When NiSr₂BaO₄ (C2/c) (P = 7.5 GPa) is calculated with r2SCAN meta-GGA, the largest local spin magnetic moment μ_spin is 1.348 μB.